First-principles data

formula; symmetry; system; functional; remark; result
AgCu2PSe4; I-42m; Co substituting for Cu, 1 in 8; mTASK; -; "net spin moment of the cell 2.074 μB; largest spin moment on one atom 2.222 μB"
MgCd3Te4; Pm; neutral Cd vacancy (site 3 of 3), 32-atom cell; TASK; doubtful: the moment doesn't fit the electron count, so bands are partly filled on this k-mesh; "net spin moment of the cell 1.243 μB; largest spin moment on one atom 0.170 μB"
tetragonal VLaO4; No. 141; In_V, 1 out of 6; r²SCAN; doubtful: the moment doesn't fit the electron count, so bands are partly filled on this k-mesh; "net spin moment of the cell 0.666 μB; largest spin moment on one atom 0.057 μB"
CaPS3; -; Se_P in a sheet, 1 out of 6; HLE17; -; net spin moment of the cell 1 μB
triclinic MnNa2P2O7; No. 2; Cd_Na (5-fold site), 1 out of 8; r2SCAN+rVV10; -; "net spin moment of the cell 21 μB; largest spin moment on one atom 4.434 μB"
Ba2TiRuO6; P4/mmm; neutral O vacancy (next to 2 Ru), 40-atom cell; HSEsol; -; "net spin moment of the cell 8 μB; largest spin moment on one atom 1.397 μB"
Pt5NiAs; Pmmm; Pb substituting for As, 1 in 4; HSE06; -; net spin moment of the cell 0.000 μB
3C-SiC; F-43m; Cd substituting for Si, 1 in 27; LDA; doubtful: the moment doesn't fit the electron count, so bands are partly filled on this k-mesh; "net spin moment of the cell 1.157 μB; largest spin moment on one atom 0.079 μB"